Computed values

formula, symmetry, lab value, method, result
LiIn3AlAs3Se2(100) surface, "Imm2, #44", -, r²SCAN+rVV10, surface energy 0.70 J/m²
K2GeH2(01-1) surface, "P-1, #2", -, r2SCAN, work function 2.02 eV
LiTaWO6, "R3, #146", -, r2SCAN, "largest coupling of a longitudinal thickness vibration 38.7 %; largest longitudinal piezoelectric strain coefficient 56.1 pC/N; largest longitudinal piezoelectric stress coefficient 6.50 C/m²; largest transverse coefficient e31,f of a clamped film 6.38 C/m²; largest longitudinal piezoelectric voltage coefficient 67.5 mV m/N; largest harvesting figure e31,f²/ε 69.5 GPa"
orthorhombic CaTiO3, Pnma, "smallest direct gap = 3.5 eV (orthorhombic perovskite, Gamma-Gamma, approximate), density = 4.1 g/cm³ (293 K)", r²SCANh, calculated least direct gap 3.68 eV; density 4.08 g/cm³